First-principles data

When PH3(ads) on Rh(100) is calculated with detailed balance with unit sticking on RPBE//rev-vdW-DF2 (remark: the same calculation in rev-vdW-DF2 missed its lab check on binding energies), the log10 of the rate constant for desorption in s⁻¹ at 200 °C is 3.6, the log10 of the rate constant for desorption in s⁻¹ at 300 °C is 5.5 and the log10 of the rate constant for desorption in s⁻¹ at 400 °C is 6.9. We ran detailed balance with unit sticking on RPBE//rev-vdW-DF2 on AlBr adsorbed on Al-terminated D023-ZrAl3(110) (remark: the same calculation in rev-vdW-DF2 missed its lab check on binding energies; some starts fell apart, so it may be short-lived) and found that its log10 of the rate constant for desorption in s⁻¹ at 200 °C is -0.9, its log10 of the rate constant for desorption in s⁻¹ at 300 °C is 2.0 and its log10 of the rate constant for desorption in s⁻¹ at 400 °C is 4.0.